Computed values

| Crystal | Case | Method | Remark | Result |
|---|---|---|---|---|
| a-HfO<sub>2</sub> slab with 6.7 surface OH per nm² | inhibitor layer of trimethoxy(propyl)silane (bound by Si(nPr)(OMe)3 + H* → SiC5H13O2* + CH4O), surface cell area 1.19 nm², 0.8 molecules nm⁻² | r2SCAN+rVV10 | one patch of a glass that a learned potential made | mean Si–O bond distance between adsorbate and surface 1.61 Å; mean O–Hf bond distance between adsorbate and surface 2.38 Å; mean Bader charge of the largest adsorbed fragment of a molecule 0.85 e; change in the cell's dipole moment from the uninhibited surface (positive if its positive end points outward) 0.13 e Å |
| amorphous SiO2 with 4.1 OH per nm² | inhibitor layer of bis(dimethylamino)dimethylsilane (bound by SiMe2(NMe2)2 + H* → SiC4H12N* + C2H7N), 1.45 nm² cell, 0.7 molecules per nm² | r2SCAN+rVV10 | one patch of a glass that a learned potential made; the slab has a lower form | mean Si–O bond distance between adsorbate and surface 1.64 Å; mean Bader charge of the largest adsorbed fragment of a molecule 0.96 e; change in the cell's dipole moment from the uninhibited surface (positive if its positive end points outward) 0.32 e Å |
| a-Al<sub>2</sub>O<sub>3</sub> slab with 7.2 surface OH per nm² | inhibitor layer of chlorotrimethylsilane (bound by SiMe3Cl + H* → SiC3H9* + HCl), surface cell area 1.11 nm², 0.9 molecules nm⁻² | r2SCAN+rVV10 | one patch of a glass that a learned potential made; the slab has a lower form | mean Si–O bond distance between adsorbate and surface 1.62 Å; mean Bader charge of the largest adsorbed fragment of a molecule 0.83 e; change in the cell's dipole moment from the uninhibited surface (positive if its positive end points outward) -0.02 e Å |